We ran PBEsol ΔSCF on r²SCAN geometries on an added O atom (bonded to 1 Hf at 2.04 Å and 3 Ti at 2.13 to 2.15 Å; 1.2 Å outside the electrode's outer plane that the polarization points towards) at interstitial O (1.2 Å outside the electrode's outer plane that the polarization points towards) in a stack of TiN(111)/orthorhombic Hf₀.₅Zr₀.₅O₂/TiN(111) stack with 5.6 additional O atoms per nm² (remark: atoms' shifts narrowly missed their lab check; one small model of the interface; the oxide has a head-to-head domain wall; includes a wider rearrangement of the stack; atoms move off their sites; the shift's zero is unsure by a few tenths of an eV) and found that its core-level O 1s binding-energy shift (relative to the mean line 3 to 5.5 Å from the metal in the orthorhombic Hf0.5Zr0.5O2 without the defect) is -0.35 eV, its initial-state part of the O 1s shift (relative to the mean line 3 to 5.5 Å from the metal in the orthorhombic Hf0.5Zr0.5O2 without the defect) is 0.04 eV and its final-state (screening) part of the O 1s shift (relative to the mean line 3 to 5.5 Å from the metal in the orthorhombic Hf0.5Zr0.5O2 without the defect) is -0.39 eV. We ran HSE06 hybrid DFT on a Si_Hf-Ta_Hf pair in HfO₂ (hafnium oxide) (Pca2₁) (charge -2, spin 1/2, about C1 symmetry, nucleus: Hf with 7 O at 2.05 to 2.30 Å, 3.47 Å from the atom with the most spin) (remark: hardly checked against measurements for such a metal; the electron may be partly the host's own; the isotropic part lacks core polarization) and found that its isotropic ¹⁷⁷Hf hyperfine coupling a is 11.6 MHz and its axial ¹⁷⁷Hf hyperfine coupling b (A∥ = a + 2b) is -0.27 MHz. When the reaction O-H* + Ta(NtBu)(NMe2)3 → O-Ta(NtBu)(NMe2)2* + HNMe2 (first ligand exchange) on α-cristobalite SiO₂(101) at a hydroxyl coverage of 4.9 nm⁻² (one OH per silanol Si) (1.63 nm² cell) is calculated with r²SCAN+rVV10, the zero-point correction to the activation barrier (from the adsorbed state) is -0.06 eV, the zero-point correction to the transition-state energy (relative to the separated reactants) is -0.07 eV, the zero-point correction to the adsorption energy before reaction is -0.02 eV and the zero-point correction to the reaction energy (from the separated reactants to the separated products) is 0.01 eV. We ran r²SCAN+rVV10 on rev-vdW-DF2 geometries on an ordered monolayer of the amine C18H39N (R-NH2 → RNH2*, R = octadecyl) on (111) face of bare iridium (remark: not checked against measurements; a thicker slab probably binds a little more strongly; a small difference, which magnifies errors) and found that its reaction energy per added molecule (on going from 3.93 to 4.49 per nm², negative if favourable) is -1.5 eV and its reaction energy per added molecule (on going from 4.49 to 5.24 per nm², negative if favourable) is -1.1 eV. When the reaction AlH2(acac)* → AlH(acac)* + H* on Al/Cu-terminated η2-CuAl(001) (axes b < c < a) (acac: acetylacetonate) is calculated with rev-vdW-DF2 (remark: this method puts whole depositions too far uphill), the reaction energy (each species adsorbed separately) is 0.07 eV. We ran harmonic transition-state theory on RPBE//rev-vdW-DF2 on AlCl₃* dissociation to AlCl₂* + Cl* on the Al/Rh termination of RhAl(110), Cl-precovered at 5.9 nm⁻² (1.01 nm² cell) (remark: an adsorbed state may be short-lived; the saddle has no imaginary mode on a rigid slab; the layer rearranges into a higher form than its reference, and a lower one may exist; may be too fast, as any rise to the separated fragments isn't counted; the reactant is unbound in this method, so this means little) and found that its log10 of the forward rate constant in s⁻¹ (200 °C) is 7.6, its log10 of the forward rate constant in s⁻¹ (300 °C) is 8.5 and its log10 of the forward rate constant in s⁻¹ (400 °C) is 9.2. When an O atom (bonded to 1 In and 3 Ga; to 1 In and 2 Ga without the defect; 3.06 Å from the defect) at an O vacancy (charge +2; the missing O was bonded to 3 Ga; nearest metals Ga at 2.1 Å, Ga at 2.3 Å, Ga at 2.7 Å, Ga at 2.7 Å and Ga at 3.8 Å) in amorphous In-Ga oxide (In:Ga = 1:5) is calculated with r2SCAN meta-GGA (remark: such values missed their lab check; a learned potential made the glass; the sign means little, as η is near 1), the quadrupole coupling C_Q of ¹⁷O is 2.18 MHz and the field-gradient asymmetry η is 0.98. We ran r2SCAN meta-GGA on interstitial O in amorphous In-Ga-Zn oxide (In:Ga:Zn = 3:1:1) (at a site where it rests at charge 0 as a peroxide ion, with O bonded to In at 2.26 Å, In at 2.29 Å, In at 2.31 Å, and O bonded to In at 2.27 Å, In at 2.28 Å) (remark: a learned potential made the glass; not checked against measurements, and a related check on crystals missed; a single hole may be bound too weakly; one site in one model; includes a lasting rearrangement of the glass) and found that its effective correlation energy U is -0.23 eV. When an O atom (neighbours In at 2.08 Å (which has 5 O), In at 2.23 Å (6 O), In at 2.24 Å (5 O), In at 2.28 Å (6 O)) in a-InZnO (In:Zn = 2:1) (defect-free, quenched sample 3, 1 eV broadening, energy scale calibrated to ZnO's measured peak) is calculated with LAK with a full core hole on r²SCAN geometries (remark: such values missed their lab check; a learned potential made the glass), the onset of the O K-edge absorption (where the cross-section reaches 0.25 Mb) is 531.29 eV, the centroid of the O K-edge absorption (over 528 to 548 eV) is 538.46 eV, the peak energy of the O K-edge absorption (1st of 4 peaks) is 533.1 eV, the peak energy of the O K-edge absorption (2nd of 4 peaks) is 536.6 eV, the peak energy of the O K-edge absorption (3rd of 4 peaks) is 540.7 eV and the peak energy of the O K-edge absorption (4th of 4 peaks) is 544.5 eV. We ran HSE06-D3//r²SCAN+rVV10 on HNMe2 adsorbed on fluorinated bixbyite In2O3(111), with 10.1 F per nm² (coverage 0.56 per nm², intact) (remark: not checked against measurements; one of several forms of this termination) and found that its adsorption energy (negative if bound) is -1.75 eV. When a La_Zr-V_O pair in monoclinic zirconia (P2₁/c) (charge +2, spin 1/2, on the O site with 3 Zr at a mean 2.09 Å, about C1 symmetry, nucleus: Zr with 7 O at 2.07 to 2.22 Å, 4.37 Å from the atom with the most spin) is calculated with HSE06 hybrid DFT, the quadrupole coupling eQVzz/h of ⁹¹Zr is -40.5 MHz, the field-gradient asymmetry η is 0.67, the net spin on the atom (in its Voronoi cell) is 0.001 electrons and the net d spin on the atom (in its PAW sphere) is -0.001 electrons. We ran r²SCAN+rVV10 on the reaction N2H4 → NHNH2* + H* (dissociative adsorption) on bare monoclinic WO3(001) (1.08 nm² cell) (remark: charge probably enters the slab's conduction band, so it's sensitive to the k-mesh and method) and found that its Bader charge of the reacting W atom at the transition state is 3.09 e, its Bader charge of the reacting O atom at the transition state is -1.04 e, its Bader charge of the reacting N atom at the transition state is -0.60 e and its Bader charge of the reacting H atom at the transition state is 0.61 e. We ran HSE06 at r²SCAN's lattice on F on O's site next to Si on Y's site in cubic Y2O3 (Ia-3) (charge -2, C1 symmetry) (remark: the structure may be metastable in r2SCAN) and found that its mean distance from Si to 2 O neighbours (for the defect's Si) is 1.776 Å and its mean distance from F to 2 Y neighbours (for the defect's F) is 2.200 Å. We ran PBEsol ΔSCF on r²SCAN+rVV10 geometries on a surface Ga atom (bonded to 3 As, and to O of the adsorbate; 0.6 Å below the adsorbate-free surface's top heavy atom) beside intact adsorbed acetylacetone (enol) on clean In₀.₅Ga₀.₅As(110) (coverage 0.69 per nm²) (remark: its lab check passed, but had no case like this; the alloy is an ordered stand-in; its calibration, in a metal, may not carry over) and found that its core-level Ga 2p3/2 binding energy (from the vacuum level of the adsorbate-free surface, calibrated to one measured line) is 1121.78 eV. When a 4-atom Fe cluster on TiN(111) capped by 1 ML NH occupying the N sites of the following layer (lowest flat-lying form) is calculated with r²SCAN+rVV10 (remark: an idealized termination), the shortest Fe-Fe distance within the cluster is 2.53 Å, the shortest distance to a surface N atom is 1.86 Å, the net Bader charge on the cluster is 2.46 e, the net Hirshfeld spin moment on the cluster is 1.3 μB and the adhesion energy against the free cluster frozen in this shape (positive if bound) is 7.00 eV. When gaseous CoS (name: cobalt monosulfide) is calculated with G0W0@ωB97X-D3(BJ)//ωB97X-D3(BJ) (remark: not checked against measurements), the binding energy of occupied level 1 (counted from the highest, with levels of like energy grouped) is 8.6 eV, the binding energy of occupied level 2 (counted from the highest, with levels of like energy grouped) is 8.8 eV, the binding energy of occupied level 3 (counted from the highest, with levels of like energy grouped) is 9.1 eV, the binding energy of occupied level 4 (counted from the highest, with levels of like energy grouped) is 9.1 eV, the binding energy of occupied level 5 (counted from the highest, with levels of like energy grouped) is 9.5 eV and the binding energy of occupied level 6 (counted from the highest, with levels of like energy grouped) is 9.8 eV. When an O-vacancy defect near the HfO₂(100) (orthorhombic)/SiO₂ (amorphous) interface (0.3 Å into the orthorhombic HfO2 from interface 1, at a site bonded to 2 Hf + 1 Si) is calculated with HSE06 hybrid DFT (remark: one site in one model; this method missed its lab check), the transition level above valence band of orthorhombic HfO2 (+2/0) is 3.77 eV, the transition level below conduction band of orthorhombic HfO2 (+2/0) is 2.26 eV, the transition level above valence band of amorphous SiO2 (+2/0) is 4.33 eV, the transition level below conduction band of amorphous SiO2 (+2/0) is 3.14 eV, the transition level above valence band of orthorhombic HfO2 (0/-1) is 5.04 eV and the transition level below conduction band of orthorhombic HfO2 (0/-1) is 0.99 eV. When an O atom (bonded to 4 Zn; 3.56 Å from the defect) at interstitial H (charge -1; as a hydroxyl; nearest metals Zn at 2.4 Å, Zn at 2.5 Å, Ga at 2.6 Å, Zn at 2.7 Å and Ga at 3.2 Å) in a-GaZnO (Ga:Zn = 1:2) is calculated with HSE06 on r²SCAN geometries (remark: such values missed their lab check; a learned potential made the glass; the structure isn't a minimum in HSE06; metals trap two of the electrons, and in HSE06 such forms are almost never as stable as charge +1; includes a lasting rearrangement of the glass), the quadrupole coupling C_Q of ¹⁷O is -1.76 MHz. When Re_Al in alpha-alumina (net spin 0 μB at charge +4 and 1 μB at charge +3) is calculated with DD-r²SCAN (remark: an unsure charge correction; such values missed their lab check), the relaxation energy (charge +4, from the geometry of charge +3) is 1.20 eV, the Huang Rhys factor (charge +4, from the geometry of charge +3) is 16, the effective phonon energy (charge +4, along the +4/+3 configuration coordinate) is 68 meV, the relaxation energy (charge +3, from the geometry of charge +4) is 1.22 eV, the Huang Rhys factor (charge +3, from the geometry of charge +4) is 16 and the effective phonon energy (charge +3, along the +4/+3 configuration coordinate) is 67 meV. When the reaction Si-O + H2 → Si-H + H-O of one molecule with one Si-O bond in amorphous SiO_x (x = 1.5) in a supercell of composition Si₄₄O₆₆ (at one 1.6 Å bond picked as typical, with the attacked Si bonded to 4 O, and the leaving O to 2 Si at an angle of 156° to the bond) is calculated with r²SCAN+rVV10 (remark: barely checked against measurements; the glass is a bond-switching model; probably about 0.2 eV too low, to judge by coupled cluster on molecules; the attacked bond doesn't fully break; a higher saddle may lie on the way), the transition-state energy (relative to the free gas and the empty glass) is 2.53 eV and the activation barrier (from the molecule's lowest state beside the bond) is 2.33 eV. When the etch step (*Ge)2(*GeH)Ge• + SF4(g) → (*Ge)2(*GeH)GeF + SF3(g) (the dangling bond taking F from SF4) on dimerized Ge(100)-(2×1) with one terminal Ge-H bond per dimer atom (1.28 nm² cell) is calculated with r²SCAN+rVV10 (remark: not checked against measurements; a structure isn't fully relaxed), the reaction energy (from the separated reactants to the separated products) is -0.77 eV and the desorption energy of the gaseous product is 0.45 eV. When initially bare AlN(10-10), after adsorbing 8.6 F per nm² (0.93 nm² cell) is calculated with r²SCAN+rVV10 (remark: a rebuilt layer, which a real surface needn't reach), the number of broken back bonds in the cell is 7. When one impact of a neutral 75 eV Ar atom on bare Ru(0001) slab (incident along the normal, on a line that passes 0.77 Å from Ru at the top and 1.30 Å from Ru 2.0 Å below the top, slab at 0 K, at the moment of the greatest force on the projectile) is calculated with PBEsol on r²SCAN geometries (remark: not checked against measurements; one trajectory, not a mean), the potential energy (relative to the slab at rest and the projectile far away) is 36.36 eV. When the reaction Co(EtCp)2* → Co(EtCp)* + (EtCp)* on Si-terminated CoSi2(111) precovered with 5.4 Cl per nm² (1.49 nm² cell) is calculated with rev-vdW-DF2 (remark: this method missed its lab check on clean surfaces' barriers; the saddle has no imaginary mode on a rigid slab; DFT didn't follow the whole path; the saddle is mainly another motion than the bond's breaking; the clean surface's value is doubtful), the energy of the transition state less that on the clean surface, both relative to the gas is -0.44 eV.